Calculated properties

[RPBE] a single Cu adatom at a B step (with a triangular microfacet), with Al in every second site of its edge, of Cu(111) (remark: the added element's arrangement is assumed): energy at the lower step edge relative to the terrace = -0.551 eV
[r2SCAN+rVV10] one adsorbed Pt atom at an A-type step (square, {100}-like step face) on Pt(111) (remark: the slab's magnetism may be an artefact): energy at the lower step edge relative to the terrace = -1.145 eV
[GGA-PBEsol] a single Ir adatom at an A step (with a square microfacet), with In in every second site of its edge, of Ir(111) (remark: the adatom is metastable, as it's lower once it enters or rearranges the surface; the added element's arrangement is assumed): energy at the lower step edge relative to the terrace = -1.529 eV
[RPBE] a single Cu adatom at a close-packed step of Rh(100): energy at the lower step edge relative to the terrace = -0.268 eV